Computed values

CF adsorbed on bare Rh(111), coverage 1.01 per nm², intact / RPBE (remark: the same calculation in r2SCAN+rVV10 missed its lab check) / Ead (negative values indicate attraction to the surface): -4.80 eV
bare W(110) surface, MoCl5 adsorbed on a full inhibitor layer of trichloro(propyl)silane (bound by Si(nPr)Cl3 → SiC3H7* + 3 Cl*; 1.3 per nm²), cell footprint 1.48 nm² / r²SCAN+rVV10 (remark: the inhibitors move aside, over an unknown barrier) / shortest distance from the molecule's Cl to the surface's W: 2.47 Å / elevation of the precursor's Mo above the highest non-hydrogen atom of the undisturbed layer: -0.5 Å / net Bader charge of the adsorbed molecule: -1.37 e
alpha-trisilicon tetranitride [P31c, no. 159], palladium in an interstitial position (Pd_i) / HSE06 (remark: a lower state may be missing; less sure for a partly filled d or f shell; a charge may not be stable; the host's gap may be too narrow; this method missed its lab check) / (2+/+) thermodynamic transition level above the valence band edge: 0.27 eV / (2+/+) thermodynamic transition level below the conduction band edge: 5.86 eV
α-quartz silicon(IV) oxide, germanium–nitrogen defect pair (GeSi–NO), charge +1, spin 1, about C1 symmetry, nucleus: O with 1 Si at 1.63 Å and 1 Ge at 1.71 Å, 2.7 Å from the atom with the most spin / HSE06 / smallest-magnitude principal value of the ¹⁷O hyperfine tensor: -4.64 MHz / oxygen-17 hyperfine interaction tensor eigenvalue with the middle absolute value: -5.77 MHz / ¹⁷O A-tensor eigenvalue of largest magnitude: -13.8 MHz / core-polarization contribution to the ¹⁷O isotropic hyperfine coupling constant: 2.23 MHz